Calculated properties

crystal & space group & case & theory & remark & result \\
\hline
monoclinic Al$_{2}$Si$_{2}$O$_{7}$ & C2/m & - & r2SCAN+D3(BJ)-ATM & - & average volume per atom 9.7 Å3/atom \\
rhombohedral AuScO$_{2}$ & R$\bar{3}$m & - & vdW-DF-cx & - & direction-averaged hole mass m$_{h}$ (harmonic mean) 0.368 m0 \\
gamma-TiCu & P4/nmm & -1.2% biaxial strain in the (100) plane & r2SCAN meta-GGA & without LO-TO splitting & highest Γ-point phonon frequency 318 cm⁻¹ \\
monoclinic Cu$_{2}$MgSiO$_{3}$Se & Cm & - & DFT (PBEsol) & - & bulk modulus 62 GPa \\
orthorhombic MnPb$_{2}$O$_{3}$ & Immm & - & r2SCAN meta-GGA & not the ground state; without LO-TO splitting & highest Γ-point phonon frequency 539 cm⁻¹ \\
HgCdSe2 & P3m1 & - & HSE06 hybrid DFT & - & ΔH$_{f}$ -0.54 eV/atom \\
cubic Zn$_{3}$BeSe$_{4}$ & P$\bar{4}$3m & - & r2SCAN meta-GGA & - & total (electronic + ionic) dielectric constant 9.1 \\
rhombohedral In$_{4}$CdP$_{4}$Se & R3m & sheared by +1.2% between the [1$\bar{1}$00] and [11$\bar{2}$0] axes & GW (G0W0 from r2SCAN) & - & calculated min. direct gap 1.188 eV \\